First-principles data

(1 1 1)-oriented cubic Mg3Sc surface (Pm-3m, no. 221), 5.2 Å thin film by revPBE (remark: doubtful: it includes the strain energy of another functional's geometry) → surface energy γ 0.78 J/m^2
(0 0 1)-oriented tetragonal HfNi4As2 surface (P4_2/mnm, no. 136), 3.8 Å thin film by revPBE (remark: doubtful: it includes the strain energy of another functional's geometry) → surface energy γ 1.33 J/m^2
(1 1 0)-oriented B2 AlPt surface, 10.8 Å thin film by DFT-PBEsol → surface energy γ 1.18 J/m^2
GaAlP2 (P3m1), (11-20) surface, 3.9 Å film by DFT-PBE → surface energy γ 0.61 J/m^2
(1 0 0)-oriented β-NaFeO2-type lithium gallium disulfide surface, 9.8 Å thin film by MACE-MPA-0 (machine-learned potential) → surface energy γ 0.48 J/m^2
(11-20)-oriented wurtzite indium monoarsenide surface (P6_3mc, no. 186), 6.5 Å thin film by DFT (LDA) (remark: doubtful: it includes the strain energy of another functional's geometry) → surface energy γ 0.62 J/m^2; vs lab value: InAs (F-43m): surface energy = 0.43 J/m² (single crystal, (110) face, indentation)
(1 0 0)-oriented orthorhombic IrSbS surface (Pmn2_1, no. 31), 9.6 Å thin film by PET-MAD-S 1.6 (machine-learned potential) → surface energy γ 1.58 J/m^2
(10-10)-oriented trigonal NiCuSb2 surface (P-3m1, no. 164), 3.5 Å thin film by AM05 → surface energy γ 0.79 J/m^2
(1 1 0)-oriented cubic MnCo surface (Pm-3m, no. 221), 4.0 Å thin film by DFT-PBEsol → surface energy γ 2.80 J/m^2
(1 1 0)-oriented zinc-blende cadmium(II) telluride surface (F-43m, no. 216), 13.9 Å thin film by DFT-PBE (remark: doubtful: it includes the strain energy of another functional's geometry) → surface energy γ 0.20 J/m^2
(1 1 0)-oriented tetragonal Ba2S3 surface (I4_1md, no. 109), 8.6 Å thin film by PBE+D3(BJ) (remark: doubtful: it includes the strain energy of another functional's geometry) → surface energy γ 0.54 J/m^2
(10-10)-oriented trigonal NbMo2 surface (P-3m1, no. 164), 13.1 Å thin film by MS2 (remark: doubtful: it includes the strain energy of another functional's geometry) → surface energy γ 2.78 J/m^2